{"formula": "NiPd2As2", "sg": "Ibam", "xc": "r²SCAN", "magnetic moment [μB/atom]": 0.0}
{"formula": "ilmenite-type LiTaO3", "xc": "r²SCAN", "magnetic moment [μB/atom]": 0.0}
{"formula": "Eu2Ir2Br", "sg": "P-6m2", "xc": "r²SCAN", "remark": "the magnetic order is undecided", "magnetic moment [μB/atom]": 2.6}
{"formula": "W3Si4", "sg": "I4/mmm", "xc": "r²SCAN", "magnetic moment [μB/atom]": 0.0}
{"formula": "LiPbF3", "sg": "Amm2", "xc": "r²SCAN", "magnetic moment [μB/atom]": 0.0}
{"formula": "SrMgP2O7", "sg": "C2/c", "xc": "r2SCAN+rVV10", "magnetic moment [μB/atom]": 0.0}
{"formula": "tetragonal LiYO2", "sg": "I41/amd", "xc": "rev-vdW-DF2", "magnetic moment [μB/atom]": 0.0}
{"formula": "Ca2BiVO6", "sg": "Cmc21", "xc": "r²SCAN", "magnetic moment [μB/atom]": 0.0}